crystal & space group & functional & result \\
\hline
MnFe$_6$Ga & P$\bar{6}$m2 & r2SCAN meta-GGA & 3d-projected electron count per Mn site in the occupied bands 5.5; manganese 3d band centre (filled states only, Fermi level at zero) -3.71 eV; 3d-projected electron count per Fe site in the occupied bands 6.8; iron 3d band centre (filled states only, Fermi level at zero) -2.46 eV; 4s-projected electron count per Ga site in the occupied bands 1.3; gallium 4s band centre (filled states only, Fermi level at zero) -7.58 eV \\
Ce$_2$Rh$_3$Si$_5$ & Ibam & r2SCAN meta-GGA & 3p-projected electron count per Si site in the occupied bands 2.6; silicon 3p band centre (filled states only, Fermi level at zero) -3.69 eV \\
CsNaPtP$_2$ & Cmcm & r2SCAN+rVV10 & E(VB) − E(VB−1) 1.03 eV \\
PdCrTeO6 & P42nm & HSE06 hybrid DFT & theoretical band gap 0.00 eV \\
Na5ReO6 & C2/m & r2SCAN meta-GGA & B/G ratio 1.43; P-wave velocity V$_P$ 5.20 km s⁻¹; v$_t$ 3.13 km s⁻¹; average speed of sound 3.46 km s⁻¹; Debye temperature T$_D$ 452 K; minimum lattice thermal conductivity κ$_{min}$ 1.2 W/(m·K) \\
Li$_2$Ba$_2$CeO$_5$ & C2/m & r2SCAN shifted to the HSE06 gap & long-wavelength limit of the optical refractive index n$_∞$ 1.94; ion-clamped dielectric constant 3.75; RI at 589 nm 1.98; birefringence in the long-wavelength limit 0.122; optical birefringence at 589 nm 0.134; ν$_d$ 31 \\
Sc$_5$Ru$_6$Sb & Immm & r2SCAN meta-GGA & abs. cross section per particle volume (small sphere in water, 400–700 nm) 12 μm²/μm³; abs. cross section per particle volume (small sphere in water, 700–1350 nm) 8.9 μm²/μm³ \\
Ta3Mo2Ir & Cmmm & r2SCAN meta-GGA & principal EFG component V$_{zz}$ at the Mo site -4.68 ×10²¹ V/m²; (V$_{xx}$ − V$_{yy}$)/V$_{zz}$ at the Mo site 0.02; Mo NQCC (absolute value) 2.49 MHz; highest ν$_{NQR}$(Mo) 0.747 MHz \\
Sc$_6$Ge$_2$SbTe$_3$ & C2/m & r2SCAN meta-GGA & shear elastic modulus 45.4 GPa; modulus of elasticity 112 GPa; Poisson's ratio (μ) 0.24; density 5.27 g/cm³; bulk modulus B 70.5 GPa; Ranganathan–Ostoja-Starzewski anisotropy index 0.41 \\
NpNiSn & Pnma & r2SCAN meta-GGA & V/N 20.9 Å^3/atom \\
ordered CsTe$_{0.5}$S$_{1.5}$ & P2$_1$/c & r2SCAN+rVV10 shifted to the HSE06 gap & n(589 nm) nearly ⊥ bc 2.07; refractive index at 589 nm at 4° to the c axis 2.15; refractive index along the b axis at 589 nm 2.20 \\
La$_2$MgPd$_3$Zn$_4$ & P$\bar{4}$m2 & r2SCAN meta-GGA & real part of the dielectric function at 633 nm -8.3; Im(ε) at 633 nm 12 \\
CuSc5Se4 & I4/m & r2SCAN meta-GGA & Cu–Sc nearest-neighbor distance 2.58 Å; Sc–Se nearest-neighbor distance 2.72 Å \\
Ti$_4$Sb$_2$N & Pbam & r2SCAN meta-GGA & Ti–N nearest-neighbor distance 2.01 Å; Ti–Sb nearest-neighbor distance 2.73 Å \\
C$_{10}$H$_{16}$BrCuN$_4$S$_2$ & C2/c & r2SCAN+rVV10 & S NQCC (absolute value) 37.0 MHz; highest ν$_{NQR}$(S) 19.3 MHz; principal EFG component V$_{zz}$ at the Br site 16.6 ×10²¹ V/m²; (V$_{xx}$ − V$_{yy}$)/V$_{zz}$ at the Br site 0.23; Br NQCC (absolute value) 124 MHz; highest ν$_{NQR}$(Br) 62.6 MHz \\
CaYSb & I4/mmm & r2SCAN+rVV10 & average Bader volume of Ca 15.7 Å^3; average Bader volume of Y 21.9 Å^3; average Bader volume of Sb 46.1 Å^3 \\
Sc$_6$Fe$_2$Pt & Immm & r2SCAN meta-GGA & total magnetic moment per atom 0.00 Bohr magnetons per atom \\
Tl$_2$Zr(BO$_3$)$_2$ & R$\bar{3}$m & r2SCAN+rVV10 & V/N 13.9 Å^3/atom \\
La$_2$MgHfO$_6$ & R$\bar{3}$ & r2SCAN shifted to the HSE06 gap & photon energy at which the direct absorption coefficient reaches 1 μm⁻¹ 6.36 eV; theoretical excess of the optical onset over the energy gap 0.09 eV; photon energy at which the direct absorption coefficient reaches 10 μm⁻¹ 6.60 eV; α$_{direct}$ at λ = 589 nm 0.00 per μm; ideal solar cell efficiency for a 0.5 μm thick absorber with direct absorption only 0.0 % \\
C$_{32}$H$_{20}$Cl$_4$Cu$_2$N$_2$O$_8$ & C2/m & r2SCAN+rVV10 & elastic tensor component C$_{11}$ 19.8 GPa; elastic tensor component C$_{12}$ 3.3 GPa; elastic tensor component C$_{13}$ 7.9 GPa; elastic tensor component C$_{22}$ 45.9 GPa; elastic tensor component C$_{23}$ 5.2 GPa; elastic tensor component C$_{33}$ 26.9 GPa \\
SnON & C2/m & r2SCAN+rVV10 & 2p-projected electron count per N site in the occupied bands 3.0; normalized first moment of the occupied N 2p projected density of states about the VBM -6.74 eV \\
Co6Ge5 & C2/m & r2SCAN meta-GGA & g(E$_F$) 0.43 per eV per atom \\
CaCuO$_2$ & C2/m & r2SCAN+U & Cu–O nearest-neighbor distance 1.99 Å; Ca–O nearest-neighbor distance 2.31 Å \\
YFe3Ga2 & P6/mmm & r2SCAN meta-GGA & 4d-projected electron count per Y site in the occupied bands 2.2; yttrium 4d band centre (filled states only, Fermi level at zero) -2.25 eV; 3d-projected electron count per Fe site in the occupied bands 6.7; iron 3d band centre (filled states only, Fermi level at zero) -2.33 eV; 4s-projected electron count per Ga site in the occupied bands 1.2; gallium 4s band centre (filled states only, Fermi level at zero) -7.03 eV \\
Cs2LaLuS4 & P-3m1 & r2SCAN+rVV10 & principal EFG component V$_{zz}$ at the Cs site -16.8 ×10²¹ V/m²; (V$_{xx}$ − V$_{yy}$)/V$_{zz}$ at the Cs site 0.00; Cs NQCC (absolute value) 1.40 MHz; highest ν$_{NQR}$(Cs) 0.299 MHz; principal EFG component V$_{zz}$ at the La site 2.29 ×10²¹ V/m²; (V$_{xx}$ − V$_{yy}$)/V$_{zz}$ at the La site 0.00 \\
K6H2ClF3 & C2/m & r2SCAN meta-GGA & energy above the convex hull 29 meV atom⁻¹; E$_{coh}$ per atom 3.05 eV/atom; density 2.06 g/cm³ \\
Na$_2$NbBr$_6$ & R$\bar{3}$ & r2SCAN+rVV10 & total magnetic moment per atom 0.11 Bohr magnetons per atom \\
KSr$_2$NbO$_5$ & Immm & r2SCAN meta-GGA & density-of-states mass of conduction electrons 3.2 mₑ; effective density of states at the conduction band edge at 300 K 1.5e+20 cm^-3; splitting between the lowest and second-lowest conduction bands 0.00 eV; effective mass of holes 3.5 mₑ; density-of-states mass m$_d$* for holes 7.5 mₑ; hole effective density of states (Nv) at 300 K 5.2e+20 cm^-3 \\
Ti$_{12}$PdZn$_3$ & P4/mmm & r2SCAN meta-GGA & normalized volume derivative of the magnetic moment, (V/M)(dM/dV) 5.32; bulk modulus B 109 GPa \\
InSn$_5$ & P$\bar{1}$ & r2SCAN meta-GGA & g(E$_F$) 0.44 per eV per atom \\
Co$_2$Ir & Cm & r2SCAN meta-GGA & enthalpy of formation 0.02 eV/atom \\
BaZrF$_6$ & R$\bar{3}$m & r2SCAN meta-GGA & Zr–F nearest-neighbor distance 2.01 Å; Ba–F nearest-neighbor distance 2.78 Å \\